Q: What does r2SCAN+rVV10 give for GaBrF (P-1)?
A: The electron effective mass is 0.89 m_e.

Q: What does DFT-r2SCAN give for the silver scandium selenide AgScSe2 (P-421m)?
A: The electron effective mass is 1.20 m_e.

Task: estimate the r2SCAN+rVV10 result for the rubidium manganese plutonium selenide RbMnPuSe3 (P21/m).
Answer: electron effective mass 16.00 m_e

Q: What does r2SCAN+rVV10 give for C12H16N6O10 (P-1)?
A: The electron effective mass is 4.20 m_e.

Q: What does r2SCAN+rVV10 give for C8H24Cl4N2Pd (P42/mnm)?
A: The electron effective mass is 5.10 m_e.

Task: estimate the r2SCAN+U+rVV10 result for the silver manganese bromide AgMnBr5 (P1).
Answer: electron effective mass 17.00 m_e

Q: What does r2SCAN+rVV10 give for silicon dibromide dichloride (C2/c)?
A: The electron effective mass is 0.82 m_e.

Q: What does DFT-r2SCAN give for the lithium protactinium uranium oxide Li2PaUO6 (R-3)?
A: The electron effective mass is 6.40 m_e.

Task: estimate the DFT-r2SCAN result for the sodium manganese sulfide Na2MnS3 (C2/m).
Answer: electron effective mass 2.70 m_e

Task: estimate the r2SCAN+rVV10 result for BaLaAgTeS2 (Cmcm).
Answer: electron effective mass 0.89 m_e

Q: What does DFT-r2SCAN give for NaP (P212121)?
A: The electron effective mass is 0.50 m_e.

Q: What does DFT-r2SCAN give for the bismuth gallium aluminum sulfide BiGa2AlS6 (C2/c)?
A: The electron effective mass is 0.50 m_e.